Calculations on CdZnGeSe$_4$ (#82) with at 0 K, r²SCAN yield a maximum clamped Pockels coefficient r^S of 5.13 pm/V, a maximum n³r (clamped) of 83.4 pm/V and a maximum clamped n³r/ε (ε along the applied field) of 8.71 pm/V. Calculations on K$_2$PrSbS$_4$ (#2) with at 0 K, the Pockels tensor yield a maximum clamped Pockels coefficient r^S of 0.00 pm/V, a constant-strain n³r normalised by the permittivity along the field for the most favourable direction of 0.00 pm/V and a maximum n³r (clamped) of 0.00 pm/V. Calculations on NaNdF4 (P3) with at 0 K, r²SCAN yield a maximum clamped Pockels coefficient r^S of 1.24 pm/V, a clamped Pockels figure of merit n³r maximised over direction of 4.3 pm/V and a maximum clamped n³r/ε (ε along the applied field) of 0.61 pm/V. With at 0 K, r²SCAN, we obtain for SrYAlTiO$_6$ (#146) a maximum clamped Pockels coefficient r^S of 8.61 pm/V, a clamped Pockels figure of merit n³r maximised over direction of 79.8 pm/V and a maximum clamped n³r/ε (ε along the applied field) of 2.65 pm/V.